Computed values

compound & symmetry & case & theory & remark & result \\
\hline
rhombohedral aluminium fluoride & - & Co$_\text{Al}$ center, in the growth that favours it most, with chemical potentials relative to the elements of -3.39 eV for Co and -10.3 eV for Al & r2SCAN with HSE06 band edges & not checked against measurements & E$_{form}$ at the VBM (q = +1) -1.59 eV; E$_{form}$ at the VBM (q = 0) 0.26 eV; E$_{form}$ at the VBM (q = -1) 5.42 eV; midgap formation energy 0.16 eV \\
amorphous InGaZnO4 of low density (4.75 g/cm³) & - & O atom (of a hydroxyl; neighbours Ga at 1.89 Å (which has 4 O), In at 2.17 Å (5 O); H at 0.977 Å; 0.98 Å from the defect) at interstitial H (charge +1; as a hydroxyl; nearest metals Ga at 2.5 Å, Ga at 2.7 Å, In at 2.8 Å, Ga at 3.3 Å and Ga at 3.9 Å) & r²SCAN & not checked against measurements; a learned potential made the glass; includes a lasting rearrangement of the glass; without the cell's charged background, about 0.2 eV higher per unit of positive charge; with the core hole its sign may differ & initial-state ΔBE(O 1s) vs. the O mean in the defect-free film 0.54 eV; initial-state O 1s core-level shift (CLS) from the same atom's binding energy in the pristine structure -0.11 eV \\
the aqueous equilibrium [Si(OH)4] + C9H7NO ⇌ [Si(C9H6NO)(OH)3] + H2O & - & ligand, in any protonation state: 8-hydroxyquinolinate & PBE0-D3(BJ)/SMD//B3LYP-D4 with no outer waters & not checked against measurements, and ωB97M-V/SMD's mean absolute error on binding constants is 8.1 log units & common logarithm of the reaction equilibrium constant at 25 °C -3.3 \\
P-4m2 Si$_3$Ge with 3.8×10²⁰ In atoms/cm³ occupying 1.04% of the Si positions & - & ordered alloy, periodic array of neutral dopants, site beside 2 Si and 2 Ge, at the undoped r2SCAN lattice, site symmetry mm2, no spin-orbit coupling & LAK on r2SCAN geometries & the same calculation in HSE06 missed its lab check; another form is close in energy, and other methods may prefer it; the mass is rough, as the band is strongly mixed & optical effective mass of holes m*$_{opt}$ 0.385 m0; unscreened free-carrier plasma energy 1.16 eV \\
an isolated pair of neutral Na and Hf atoms & - & lowest electronic state found, positive if the Hf end is positive & scalar-relativistic r2SCAN & - & dipole moment function μ(R) at R = 0.25 Å -1.22 D; dipole moment function μ(R) at R = 0.3 Å -0.56 D; dipole moment function μ(R) at R = 0.35 Å -1.71 D; dipole moment function μ(R) at R = 0.4 Å -2.31 D; dipole moment function μ(R) at R = 0.45 Å -2.86 D; dipole moment function μ(R) at R = 0.5 Å -3.58 D \\
methylated amorphous SiO2 (a model of SiOCH), with 2.8 Si-CH3 and 1.4 OH per nm² & - & butyl(dimethylamino)dimethylsilane adsorbed, 1.45 nm² cell & rev-vdW-DF2//r2SCAN+rVV10 & not checked against measurements; one patch of a glass that a learned potential made; the slab may have a lower form & molecular adsorption energy (negative if bound) -1.02 eV \\
gas-phase ion-pair formation e⁻ + InCl3(NHMe2) → InCl3⁻ + HNMe2⁺ + e⁻ & - & - & ωB97M-V//ωB97X-D3(BJ) & not checked against measurements & thermochemical onset at 0 K 7.28 eV \\
antiparallel bilayer of HfS2 with its upper layer shifted 1/6 of the cell's long diagonal from AbC CbA stacking & - & under a vertical pressure of 1 GPa, sites lettered from the bottom, anions in capitals, AbC AcB is at 1/3 & r2SCAN+rVV10 & not checked against measurements & stacking energy (enthalpy) referenced to AbC AcB 55.73 meV per unit cell; vertical distance between the nearest atomic planes of adjacent layers 3.214 Å; electrostatic potential difference (vacuum above minus vacuum below) 10.4 mV \\
gas-phase reaction cyclo[C(CH3)CH2CH2CH2CH] → cyclo[C(CH3)CHCH2CHCH] + H2 & - & - & RPBE//PBE0-D3(BJ) & not checked against measurements & reaction enthalpy at 298 K 80.7 kJ mol⁻¹ \\
In-doped wurtzite AlN with In on 8.33% of cation sites, confined to alternate (0001) planes & - & stress-free, Al44In4N48 cell, lowest unconstrained path found for polarization reversal in 48 formula units & r²SCAN & not checked against measurements & ferroelectric switching barrier 91.1 meV per formula unit \\
gas-phase reaction Al(CH2CHCH2)Cl2 → AlHCl2 + CH2CCH2 & - & - & CCSD(T)//PBE0-D3(BJ) & not checked against measurements & reaction enthalpy at 298 K 165.2 kJ mol⁻¹ \\
BF adsorbed on Ir(111) & - & - & rev-vdW-DF2 & - & Bader charge on the adsorbate (net) 0.25 e; work function change upon adsorption at one adsorbate per 1.03 nm² 0.18 eV; largest harmonic frequency of the adsorbed species 1269 1/cm \\
disilicon dinitride oxide & No. 36 & H$_\text{i}$ center, in its lowest form at each charge & DD-r2SCAN & not checked against measurements & lowest eigenvalue of the elastic dipole tensor in charge state -1, with the Fermi level at the VBM (positive for lattice expansion) 0.1 eV; elastic dipole P$_{mid}$ (intermediate eigenvalue, positive for outward expansion of the crystal), charge -1, E$_F$ = VBM 4.3 eV; largest principal value of the elastic dipole tensor in charge state -1 with the Fermi level at the VBM (positive for lattice expansion) 11.9 eV \\
the gas-phase reaction Hhfac → CF3C(OH)CHCO + CF3 & - & Hhfac: hexafluoroacetylacetone (enol), hfac: hexafluoroacetylacetonate & optB88-vdW//PBE0-D3(BJ) & not checked against measurements & reaction enthalpy at 298 K 352.1 kJ mol⁻¹ \\
diamond cubic silicon & - & Pt$_\text{Si}$–As$_\text{Si}$ complex, charge -1, spin 1, about C3v symmetry, nucleus: Pt with 3 Si at 2.31 Å and 1 As at 2.42 Å, part of the defect and with the most spin & r2SCAN on HSE06 geometries & the ground state is unsure; sensitive to the k-mesh & integrated spin magnetization in the atom's Voronoi volume 0.430 electrons \\
tmeda adsorbed on Co(0001) & - & tmeda: tetramethylethylenediamine & detailed balance with unit sticking on optB88-vdW//rev-vdW-DF2 & the same calculation in rev-vdW-DF2 missed its lab check on binding energies & log₁₀ of the desorption rate coefficient in s⁻¹ at 200 °C 3.0; log₁₀ of the desorption rate coefficient in s⁻¹ at 300 °C 5.7; log₁₀ of the desorption rate coefficient in s⁻¹ at 400 °C 7.7 \\
Al/Rh-terminated RhAl(110) with adsorbed CH$_3$I & - & - & rev-vdW-DF2 & this method missed its lab check & ΔE$_{ads}$ (negative for stable adsorption) -0.92 eV; reaction energy to form it from the gases CH$_4$, HI and H$_2$ -0.26 eV \\
gas-phase dissociation Ta(NtBu)(NEtMe) → Ta(NtBu) + NEtMe & - & - & r2SCAN-D4//ωB97X-D3(BJ) & not checked against measurements & bond dissociation energy at 0 K 3.74 eV \\
C in place of one Cu atom 1.0 Å below the Al-terminated θ-CuAl2(001) surface & - & C relaxes off the site & r2SCAN+rVV10 on rescaled rev-vdW-DF2 geometries & the same calculation in rev-vdW-DF2 missed its lab check on pure metals & reaction energy for C substitution on the Cu site, consuming CH$_4$(g) and producing 2 H$_2$(g) and Cu(s) 2.62 eV; segregation energy E$_{seg}$ with respect to the same type of site at a depth of 3.5 Å (negative if this site is favoured) -1.17 eV \\
stack of α-In2Se3-type In2S3 (fourfold side down), α-In2Se3-type In2S3 (fourfold side down) and α-In2Se3-type In2S3 (fourfold side up) (bottom to top) in AbBcA BaAcB AcBbA stacking & - & sites lettered from the bottom, anions in capitals & rev-vdW-DF2 & not checked against measurements; rough, as the gap is nearly or fully closed & interlayer distance between the facing atomic planes of layers 1 and 2 from the bottom 2.927 Å; interlayer distance between the facing atomic planes of layers 2 and 3 from the bottom 2.810 Å \\
cubic indium(III) oxide & - & V$_\text{O}$ center, charge +1, spin 1/2, about C1 symmetry, nucleus: In with 5 O at 2.08 to 2.19 Å, with the most spin & DD-PBE0 on HSE06 geometries & probably depends on the cell's size; the isotropic part lacks core polarization & isotropic part of the ¹¹⁵In hyperfine interaction 806 MHz; axial hyperfine parameter b for indium-115 (with A∥ = a + 2b) 16.9 MHz \\
a-InGaZnO (In:Ga:Zn = 5:1:6) & - & In atom (bonded to 5 O; 2.12 Å from the defect) at an O vacancy (charge +2; the missing O was bonded to 4 In; nearest metals In at 1.7 Å, In at 2.1 Å, In at 2.3 Å, In at 2.5 Å and Zn at 3.2 Å) & HSE06 on r2SCAN geometries & such values missed their lab check, which had only other elements; a learned potential made the glass; includes a lasting rearrangement of the glass & ¹¹⁵In quadrupole coupling C_Q (eQV_zz/h) 199 MHz \\
the reaction CH2OH* → CH2* + OH* on Al-terminated Al3Ta(110) & - & - & harmonic transition-state theory on rev-vdW-DF2 & this method missed its lab check on barriers & log10 of the forward rate constant in s⁻¹ at 200 °C 6.8; log10 of the forward rate constant in s⁻¹ at 300 °C 8.0; log10 of the forward rate constant in s⁻¹ at 400 °C 8.9; base-10 logarithm of the per-site reverse rate constant in s⁻¹ at 300 °C and unit coverages -4.5 \\
gas-phase dissociation GaMe3(SMe2)⁺ → GaMe2(SMe2) + CH3⁺ & - & - & ωB97M-V//ωB97X-D3(BJ) & not checked against measurements & ΔE$_{diss}$(0 K) 5.27 eV \\